[rev-vdW-DF2] N at a subsurface interstitial site of the Si-terminated C49-TiSi2(021) surface, axes a < c < b, the most weakly bound atom of an adsorbed layer of 4.9 N atoms/nm² (4 per cell), with the others left on the surface, most stable site up to 2.37 Å deep (remark: this method missed its lab check on pure metals; the real surface would probably be partly covered by its own adatoms): energy referenced to nitrogen adsorbed on the surface = 0.69 eV